Formula  Space group  Theory  Result
triclinic C11H10N2O4  P-1  r2SCAN+rVV10 shifted to the HSE06 gap  refractive index at 589 nm (at 56° from a) 1.51; refractive index at 589 nm (at 38° from b) 1.87; refractive index at 589 nm (at 36° from c) 2.04
monoclinic Cu5Ni2Pd  C2/m  r²SCAN  states at the Fermi level per eV per atom of its element (Ni 3d) 1.06; states at the Fermi level per eV per atom of its element (Pd 4d) 0.41; states at the Fermi level per eV per atom of its element (Cu 3d) 0.18
Ruddlesden–Popper NaO4PrTi  -  r²SCAN  quadrupole coupling size (Ti) 14.6 MHz; highest NQR line (Ti) 3.13 MHz
monoclinic RhTi4Zr  C2/m  r²SCAN  log moment slope with log volume 3.63; hydrostatic bulk modulus 127 GPa
monoclinic BiCdCs2H  P21/m  r2SCAN+rVV10  energy above hull 19 meV/atom; cohesive energy 1.95 eV/atom; density 5.07 g/cm³; formation energy with spin-orbit coupling -0.386 eV/atom
beta-potassium carbonate  -  r²SCAN  electron mass (at 17° from the normal to the ab plane) 0.52 m_e; electron mass (at 17° from a) 0.64 m_e; electron mass (along b) 0.65 m_e
cubic AuMgZn4  F-43m  r²SCAN  nearest neighbours (Zn–Zn) 2.52 Å; nearest neighbours (Au–Zn) 2.96 Å; nearest neighbours (Mg–Zn) 2.96 Å
monoclinic C14H12F2MnO6  P21/c  r2SCAN+rVV10  elastic constant (C11) 33.7 GPa; elastic constant (C12) 16.2 GPa; elastic constant (C13) 19.2 GPa; elastic constant (C22) 33.5 GPa; elastic constant (C23) 18.5 GPa; elastic constant (C33) 34.5 GPa
trigonal Cl6NaPoRb  P312  r2SCAN+rVV10  electron mass (in the ab plane) 2.2 m_e; electron mass (along c) 1.3 m_e
rhombohedral Sr2Zn7  R-3m  r²SCAN  nearest neighbours (Zn–Zn) 2.62 Å; nearest neighbours (Sr–Zn) 3.23 Å
Ca2Pd4AlGe3  P-4m2  r²SCAN  reflectance (450 nm) 55 %; reflectance (550 nm) 69 %; reflectance (633 nm) 66 %; reflectance (650 nm) 66 %
Sr3Pt2Ga9  Immm  r²SCAN  interband ε2 (3 eV) 13; interband ε2 (5 eV) 6.0
Sm3ReO7  Amm2  r²SCAN  mean electron mass 5.90 m_e
Br6CeCs2Na double perovskite  -  r2SCAN+U  mean Bader charge (Cs) 0.89 e; mean Bader charge (Na) 0.87 e; mean Bader charge (Ce) 1.98 e; mean Bader charge (Br) -0.77 e
tetragonal VZn2  I4/mmm  r2SCAN + SOC  orbital moments (spins along c, V) -0.021 μB; orbital moments (spins along [1 −1 0], V) -0.025 μB
monoclinic ClO4Rb4  P2/m  r2SCAN+rVV10  hole mass (along b) 5.3 m_e; hole mass (along a) 18 m_e